Simulation summary

Task: estimate the r2SCAN+rVV10 result for a full inhibitor layer of (3-aminopropyl)triethoxysilane (bound by APTES → SiC7H18NO2* + C2H5O*) on clean (110) facet of W (1.48 nm² periodic slab, molecular surface concentration 1.3 nm⁻²).
Answer: work function (WF) 2.45 eV

Task: estimate the r2SCAN+rVV10 result for lone cadmium adatom on suspended monolayer graphene with a subnanometre pore of one missing C6 ring, its 6 rim atoms replaced by nitrogen (initial adsorption site, periodic layer of 66 atoms per supercell).
Answer: Φ (atom side) 3.91 eV

Task: estimate the r2SCAN+rVV10 result for a pseudomorphic Re overlayer on clean TaC(100) (2 ML).
Answer: workfunction 4.51 eV, minimum first-layer–substrate C distance 2.07 Å, Bader charge q per atom, first atomic layer 0.12 e, absolute Hirshfeld spin moment per atom of the top layer 0.00 μ_B and ε_d − E_F (top layer) -0.94 eV

Task: estimate the r2SCAN+rVV10 result for initially clean Ru(0001) after adsorption of 15.9 H atoms per nm² (0.76 nm² slab cell) (remark: this method missed its lab check on level shifts).
Answer: surface work function 5.09 eV and change in surface work function compared with the surface before modification 0.01 eV

Q: What does r2SCAN+rVV10 give for pseudomorphic Pd on bare TiC(100) (2 monolayers)?
A: The workfunction is 5.31 eV, the minimum first-layer–substrate C distance is 2.00 Å, the Bader charge q per atom, first atomic layer is -0.10 e, the absolute Hirshfeld spin moment per atom of the top layer is 0.00 μ_B and the ε_d − E_F (top layer) is -1.31 eV.

Q: What does r2SCAN+rVV10 give for initially clean Cu(110) after adsorption of 5.6 Br atoms per nm² (0.72 nm² slab cell) (remark: this method missed its lab check on level shifts)?
A: The surface work function is 5.68 eV and the change in surface work function compared with the surface before modification is 1.14 eV.

Task: estimate the rev-vdW-DF2//r2SCAN+rVV10 result for initially bare TiN(111), ending in Ti, after replacing 6.5 N per nm² by 3 Cl each (0.93 nm² slab cell) (remark: a rebuilt layer, which a real surface needn't reach; its electronic state is in doubt; r2SCAN+rVV10's magnetism here may be an artefact; the slab may be too thin).
Answer: surface work function 5.04 eV and change in surface work function compared with the surface before modification 0.33 eV

Task: estimate the RPBE on rescaled r2SCAN geometries result for a free-standing 1.12 nm thick (10-10) film of hexagonal MoP (P-6m2) (non-symmetric slab, 8 layers of atoms, phosphorus-terminated upper face decorated with ordered fluorine adatoms at an areal density of 9.7 nm⁻²) (remark: this method missed its lab check on elements' work functions).
Answer: work function Φ averaged over both faces 4.92 eV